Calculated properties

| formula | method | shortest bond from adsorbate Si to surface Mo [Å] | shortest bond from adsorbate H to surface Mo [Å] | longest Si-H bond length within the adsorbate [Å] | Si-Si bond length within the adsorbate [Å] |
|---|---|---|---|---|---|
| SiHSiH adsorbed on Mo(321) | rev-vdW-DF2 | 2.51 | 1.90 | 1.71 | 2.62 |